Calculated properties

Crystal  Symmetry  Case  Theory  Closest bismuth–tungsten distance, charge state -1 [Å]  Displacement of Bi from the lattice site in charge state -1 [Å]
2H-WS2  P63/mmc, #194  Bi replacing S (Bi_{S})  HSE  2.78  0.41